First-principles data

compound & symmetry & theory & enthalpy of formation [eV/atom] \\
\hline
Cu$_3$Mo$_2$O$_9$ (copper molybdenum oxide) & P2$_1$/m, no. 11 & DFT-r2SCAN & -1.51 \\
AgMgGaSe$_3$ (silver magnesium gallium selenide) & Cm, no. 8 & DFT-r2SCAN & -0.82 \\